Calculated properties

Formula	Space group	Functional	Cell volume per atom [Å3/atom]
Ba$_{4}$SeS$_{2}$Te	Pmmm	N12	36
RhAl2In	I-4m2	DFT-LDA	16